Computed values

CsK4CuO2Se (space group P4/mmm), -1.5% uniaxial strain along [001] / r2SCAN meta-GGA / lattice constant a: 5.324 Å / lattice constant c: 9.173 Å / density: 2.962 g/cm³ / mean distance to the nearest neighbour: 2.499 Å / shortest distance from Cs to its first shell of neighbours: 2.813 Å / longest distance from Cs to its first shell of neighbours: 2.813 Å
V3MoSe2Te6 (space group P3m1) / HSE06 hybrid DFT / magnetic moment: 0.3 μB per atom